Simulation summary

MnNiCu2 (I-4m2) by DFT (r2SCAN) → Mn–Cu nearest-neighbor distance 2.55 angstrom, Mn–Ni nearest-neighbor distance 2.55 angstrom, Ni–Cu nearest-neighbor distance 2.55 angstrom